| compound | case | functional | remark | result |
|---|---|---|---|---|
| gaseous Mo(CO)5(PMe3) | name: pentacarbonyl(trimethylphosphine)molybdenum | B2GP-PLYP-D3(BJ)//ωB97X-D3(BJ) | not checked against measurements | EA_ad (anion is a loosely bound fragment complex) -0.02 eV; vertical detachment energy (VDE) of the anion as a loosely bound fragment complex 2.19 eV |
| Nb cluster with 5 atoms on Pt(111) | most stable isomer lying flat on the surface | r2SCAN+rVV10 | the program warned about an electronic state | minimum Nb–Nb distance within the cluster 2.65 Å; nearest-neighbor distance to a surface Pt atom 2.50 Å; net Bader charge of the cluster 3.84 e; μ_spin(cluster), Hirshfeld 4.2 μ_B; binding energy of the cluster to the surface, relative to the free cluster in the same frozen geometry (positive if bound) 20.61 eV |